| Compound | Theory | Remark | Bond dissociation energy D_0 [eV] |
|---|---|---|---|
| the gas-phase dissociation AsCl2(OiPr) → AsCl(OiPr) + Cl | CCSD(T)//ωB97X-D3(BJ) | not checked against measurements | 3.39 |